First-principles data

[HSE06] trigonal CaBiRhO₆ [P-31c]: computed E_g = 0.68 eV
[HSE06] monoclinic CdF₄ [C2/m]: computed E_g = 5.18 eV
[HSE06] NaMnFeS3 [P21/m]: computed E_g = 0.00 eV
[HSE06] monoclinic Tl₄ScCl₇ [C2/m]: computed E_g = 3.64 eV
[HSE06] MgAu5Al [P4/mmm]: computed E_g = 0.00 eV
[r²SCAN+rVV10] orthorhombic KHgOCl [Pmma]: computed E_g = 2.90 eV
[r²SCAN+U] monoclinic K₄Mn₂O₇ [C2/m]: computed E_g = 1.68 eV
[HSE06] Ba9Nb10O30 [P-1]: computed E_g = 0.00 eV